[CCSD(T)//ωB97X-D3(BJ)] loss of F⁻ from TiF2Cl2 on gas-phase electron attachment to leave neutral TiFCl2 (remark: not checked against measurements; some of this molecule's thresholds have a large triples correction): thermochemical threshold energy at 0 K = 2.26 eV
[optB88-vdW//rev-vdW-DF2] Co(CH3NC(CH3)NCH2)/CoSi(100) (Co/Si-terminated) (remark: the same calculation in rev-vdW-DF2 missed its lab check): formation energy (against Co(s), CH4(g), NH3(g) and H2(g)) = 3.81 eV
[DFT-r2SCAN] tetragonal (P42/nmc) ZrO2 with Ce on 6.25% of the cation sites, clamped to the polar phase's (001) plane at -3% biaxial strain, in its own lowest orientation, one quasi-random Zr30Ce2O64 cell (remark: not checked against measurements): mean optical permittivity = 5.19
[r2SCAN with half a core hole] amorphous In-Ga-Zn oxide (In:Ga:Zn = 1:1:2), O atom (neighbours Zn at 2.02 Å (which has 4 O), In at 2.15 Å (5 O), In at 2.15 Å (6 O), In at 2.17 Å (5 O)), defect-free, quenched sample 2, 1 eV broadening, energy scale calibrated to ZnO's measured peak (remark: not checked against measurements; a learned potential made the glass): peak cross-section of the O K-edge absorption (1st of 4 peaks) = 0.91 Mb, peak cross-section of the O K-edge absorption (2nd of 4 peaks) = 0.93 Mb, peak cross-section of the O K-edge absorption (3rd of 4 peaks) = 1.08 Mb, peak cross-section of the O K-edge absorption (4th of 4 peaks) = 0.38 Mb
[PBEsol ΔSCF on r2SCAN+rVV10 geometries] fluorine-terminated silicon (111) with one fluorine atom on each outermost silicon atom (remark: an idealized termination): core-level Si 2p3/2 binding energy (interior line, about 5 Å deep, from the vacuum level, calibrated to one measured line) = 106.06 eV
[optB88-vdW//r2SCAN+rVV10] bare C54-TiSi2(001) slab, tetrakis(dimethylamido)hafnium adsorbed, simulation cell cross-section 1.57 nm² (remark: not checked against measurements; the slab has a lower form): molecular adsorption energy (negative if bound) = -3.33 eV
[HSE06 + Boltzmann transport with a constant relaxation time] Au3Cd5 (space group I4/mcm), crystal structure from r2SCAN (remark: the same calculation in r2SCAN missed its lab check on Hall coefficients for a constant mean free path): ordinary weak-field Hall coefficient at 295 K (negative if electron-like) (field along a) = -4.27 ×10⁻¹⁰ m³/C, ordinary weak-field Hall coefficient at 295 K (negative if electron-like) (field along c) = -8.43 ×10⁻¹⁰ m³/C, ordinary weak-field Hall coefficient at 295 K (negative if electron-like) (averaged over directions) = -5.66 ×10⁻¹⁰ m³/C
[ωB97M-V//ωB97X-D3(BJ)] ligand redistribution SiCl4(g) + Si2H6(g) → SiHCl3(g) + SiH3SiH2Cl(g) (remark: not checked against measurements): activation enthalpy at 298 K (from separated reactants, singlet path) = 180.6 kJ/mol
[transition-state theory on optB88-vdW//r2SCAN+rVV10] bare W(110), reaction [S]* + Mo(NMe2)4 → NMe2* + [S]Mo(NMe2)3* (Mo(NMe2)4 = tetrakis(dimethylamido)molybdenum) at a full inhibitor layer of butanethiol (bound by BuSH → C4H9* + S* + ½ H2; 2.7 per nm²), less one molecule per cell,, 1.48 nm² cell, gas at 10 Pa (remark: not checked against measurements; from a constrained structure, not a true saddle; its electronic state is in doubt; the top may be a constrained point on the way into the layer; with estimated vibrations): log10 of the rate constant of the reaction from the adsorbed state in s⁻¹ (250 °C) = -1.2
[DFT-r2SCAN] InGaZnO4 (indium gallium zinc oxide) (space group P2/m), zinc antisite on the gallium site adjacent to a silicon atom occupying a gallium lattice site, ordered rows of gallium and zinc, defect charge 0 (remark: such values missed their lab check): initial-state O 1s binding-energy shift from the perfect crystal (one atom 3.0 Å from the defect's centre) = -0.51 eV, initial-state O 1s binding-energy shift from the perfect crystal (one atom 3.2 Å from the defect's centre) = 0.45 eV, initial-state O 1s binding-energy shift from the perfect crystal (one atom 3.5 Å from the defect's centre) = -0.52 eV, initial-state O 1s binding-energy shift from the perfect crystal (one atom 4.8 Å from the defect's centre) = 0.27 eV
[LAK + Boltzmann transport] Cl/PtSi(010), MnP-type substrate, one adsorbed Cl atom per cell, surface area per cell: 134 Å² (remark: the same calculation in r2SCAN missed its lab check on pure metals): diffuseness 1 - p of electron scattering (share of drift momentum lost, 0 if specular) = 0.550, added resistivity times thickness per surface of a thick film (averaged over current directions) = 15.77 μΩ cm nm, added resistivity times thickness per surface of a thick film (current along [100]) = 17.02 μΩ cm nm, added resistivity times thickness per surface of a thick film (current along [001]) = 14.52 μΩ cm nm, diffuse-scattering cross-section per defect = 30.9 Å², rise in resistivity times thickness over the clean surface's, scaled to one defect per nm² = 8.86 μΩ cm nm
[ωB97M-V/C-PCM//B3LYP-D4] the aqueous cleavage of the Si-Si bond of SiH3-SiH3 (a cluster model of silicon) by HF with HCl, 3 further explicit waters, etchant at 1 mol/L, its parts already together, direct path with no adduct (remark: this method missed its lab check): Gibbs energy of the reactant complex relative to the separated reactants (25 °C) = 37.8 kJ/mol, Gibbs energy of the transition state relative to the separated reactants (Si-F forms, Si-Si breaks and 2 H transfers, 25 °C) = 121.9 kJ/mol, Gibbs energy of the product complex relative to the separated reactants (25 °C) = -65.0 kJ/mol
[DFT-PBEsol] interstitial hydrogen at the commensurate Ti(0001)/RuAl(110) interface, solute coverage 1 atom per 1.26 nm², 10:18 coincidence cell, 5.3° rotation, Ti strained -2.2% and -4.2% (remark: not checked against measurements; an idealized interface, with no sites tried inside the Ti): segregation energy from an interstitial site in bulk RuAl (negative if bound) (most stable site) = -0.79 eV
[transition-state theory with Eckart tunneling on PBE0-D3(BJ)//ωB97X-D3(BJ)] gas-phase abstraction Pt(MeCp)(CH3)3 + CH3 → Pt(MeCp)(CH2)(CH3)2 + CH4 (remark: not checked against measurements): log10 of the rate constant in cm³ molecule⁻¹ s⁻¹ (100 °C, high-pressure limit) = -17.4, log10 of the rate constant in cm³ molecule⁻¹ s⁻¹ (200 °C, high-pressure limit) = -16.7, log10 of the rate constant in cm³ molecule⁻¹ s⁻¹ (300 °C, high-pressure limit) = -16.2, log10 of the rate constant in cm³ molecule⁻¹ s⁻¹ (400 °C, high-pressure limit) = -15.8
[RPBE//rev-vdW-DF2] O2 adsorbed on the Si-terminated HfSi(210) surface (b < c < a) (remark: the same calculation in rev-vdW-DF2 missed its lab check on binding energies; some starts fell apart, so it may be short-lived): harmonic free energy of adsorption at 10 Pa (200 °C) = -0.88 eV, harmonic free energy of adsorption at 10 Pa (300 °C) = -0.64 eV, harmonic free energy of adsorption at 10 Pa (400 °C) = -0.41 eV
[rev-vdW-DF2] SiIN(C(CH3)(NCH3))(CH3) adsorbed on Sc/Si-terminated ScSi(010) (axes c < a < b) (remark: this method missed its lab check; the program warned about an electronic state; some starts fell apart, so it may be short-lived): formation energy (against CH4(g), NH3(g), SiH4(g), HI(g) and H2(g)) = 0.99 eV
[r2SCAN-D4//ωB97X-D3(BJ)] gas-phase dissociation Ta(NtBu)(NH2) → Ta(NH2) + NtBu (remark: not checked against measurements): bond dissociation energy at 0 K = 5.76 eV
[HSE06 on r2SCAN geometries] amorphous Ga-Zn oxide (Ga:Zn = 2:1), Ga atom (bonded to 4 O; 3.48 Å from the defect) at an O vacancy (charge +2; the missing O was bonded to 3 Ga; nearest metals Ga at 2.0 Å, Ga at 2.2 Å, Ga at 2.4 Å, Zn at 3.1 Å and Ga at 3.1 Å) (remark: such values missed their lab check; a learned potential made the glass): quadrupole coupling C_Q of ⁷¹Ga = 17.5 MHz
[RPBE on r2SCAN geometries] additional gold atom in the amorphous Ta50Si20N30 matrix, relaxation started from the biggest holes in the network, averaged over sites (remark: not checked against measurements; a learned potential made the glass; the glass settled further at some sites): solution energy (against bulk Au) = 0.63 eV
[transition-state theory on ωB97M-V//r2SCAN+rVV10] hydroxylated m-ZrO2(-111) surface (4.5 bridging OH/nm²), bis(ethylcyclopentadienyl)ruthenium adsorbed on a full inhibitor layer of ethanol (bound by EtOH + OH* → C2H5O* + H2O; 4.5 per nm²), less one molecule per cell,, simulation cell cross-section 1.33 nm² (remark: not checked against measurements; with estimated vibrations): Arrhenius activation energy of molecular desorption (250 °C) = 0.94 eV, log10 of the rate constant of molecular desorption in s⁻¹ (150 °C) = 7.0, log10 of the rate constant of molecular desorption in s⁻¹ (250 °C) = 9.2, log10 of the rate constant of molecular desorption in s⁻¹ (350 °C) = 10.6
[ωB97X-D3(BJ)] oxidative addition reaction IrCl3 + SiH4 → IrH(SiH3)Cl3 in the gas phase: Hirshfeld charge on the Ir in the first reactant = 0.28 e, Si-H distance (reacting bond in the second reactant) = 1.48 Å, Si-H Mayer bond order (reacting bond in the second reactant) = 0.96, Hirshfeld charge on the Si in the second reactant = 0.29 e
[PBEsol on HSE06 geometries] beta-gallia (space group C2/m), iron atom occupying a gallium lattice site, charge 0, spin 5/2, on the Ga site with 6 O at a mean 2.00 Å, about Cs symmetry, nucleus: O with 3 Ga at 1.86 to 2.07 Å and 1 Fe at 2.12 Å, 2.12 Å from the atom with the most spin, mean of 2 alike: isotropic ¹⁷O hyperfine coupling a = -9.72 MHz, axial ¹⁷O hyperfine coupling b (A∥ = a + 2b) = -2.65 MHz, quadrupole coupling eQVzz/h of ¹⁷O = -2.58 MHz, net spin on the atom (in its Voronoi cell) = 0.087 electrons
[DFT-r2SCAN] W at the symmetric Σ7 (21-30)[0001] tilt GB in hexagonal close-packed Ru, with 1.64 solute atoms per square nanometre (remark: this method missed its lab check): segregation energy from its most stable site in bulk Ru (negative if bound) (most stable site) = -0.34 eV
[ωB97M-V//PBE0-D3(BJ)] gas-phase reaction WOF4(NHMe2) → WOF4 + HNMe2 (remark: this method missed its lab check): bond dissociation enthalpy at 298 K = 119.8 kJ/mol, Gibbs energy of reaction at 298 K and 1 bar = 70 kJ/mol, Gibbs energy of reaction at 500 K and 1 bar = 36 kJ/mol, Gibbs energy of reaction at 700 K and 1 bar = 2 kJ/mol